| Formula | Space group | Case | Theory | Remark | Result | experiment |
|---|---|---|---|---|---|---|
| Be4NiSi | F-43m | neutral Be-on-Ni antisite, 24-atom supercell | LDA | - | DOS within ~0.4 eV of E_F 0.235 states/eV per atom | - |
| Al5PAs2Sb2 | P1 | substitutional S on the As site (site 1 of 2), substituted fraction x = 1/6 | HSE | - | calculated max. energy gap near E_F 1.259 eV; calculated electronic gap between occupied and empty levels 0.000 eV; cell spin magnetic moment 1 μ_B; maximum spin magnetic moment on a single atom 0.039 μ_B | - |
| aluminium phosphate | P2_1 | (001) face, 4.5 Å thick | GGA-PBE | - | E_vac − E_CBM 2.7 eV | - |
| B1 hafnium nitride | - | - | LDA | - | DOS within ~0.4 eV of E_F 0.282 states/eV per atom | - |
| cubic BTO | Pm-3m | - | r²SCAN | - | E_f -3.4 eV atom⁻¹ | BaTiO3 (P4mm): formation enthalpy -1659.8 kJ/mol (298 K) |
| CsCl-type potassium bromide | - | substitutional Te on the Br site, substituted fraction x = 1/16 | GGA-PBEsol | - | substitution energy E_sub 3.4 eV | - |
| indium arsenide | - | (110) surface slab, thickness of about 9 Å, with substitution of the outermost As by Sb | r²SCAN+rVV10 | - | ionization potential (IP) 4.7 eV | - |
| Sn2Pt2S3Se3Te2 | Pm | - | revPBE | doubtful: it includes the strain energy of another functional's geometry | E_f -0.3 eV atom⁻¹ | - |
| Pb4Zr2TiSnO12 | I4mm | - | GGA-PBEsol | - | CBM effective mass 0.32 m0 | - |
| Cu3NbSe3S | R3m | neutral S vacancy, 32 atoms per supercell, pure elements as reference | r²SCAN | - | formation energy E_f 4.2 eV | - |
| Fe2NiO3 | - | (001) film, about 13 Å thick, with Cr for the outermost Fe | GGA-PBEsol | - | total magnetic moment per atom 1.5 μB/atom | - |
| VCo2Si6 | P-3m1 | substitutional Sn on the Si site (next to 1 Co, 3 Si and 3 V), substituted fraction x = 1/24 | GGA-PBE | - | DOS within ~0.4 eV of E_F 0.487 states/eV per atom | - |
| Al4P2AsSb | R3m | (11-20) surface, 10.1 Å film | LDA | - | E_vac − E_CBM 4.8 eV | - |
| Si2GeSn | R3m | (11-20) face, 4.1 Å thick hydrogen-passivated film | r²SCAN | - | E_vac − E_CBM 2.9 eV | - |
| Cs2AgInCl4F2 | I4/mmm | - | PET-MAD-S 1.6 (machine-learned potential) | doubtful: the cell and its end members may not have kept one structure | enthalpy of mixing ΔH_mix from the Fm-3m end members Cs2AgInCl6 and Cs2AgInF6 30.05 meV/atom | - |
| Mg3ZnO4 | P-43m | - | LDA | - | average volume per atom 12 Å³ per atom | - |